Simulation summary

trigonal MgCd2Cl6 (space group P-31m), sheet, 2-layer
functional: PBEsol+D3(BJ)
ionization potential: 7.92 eV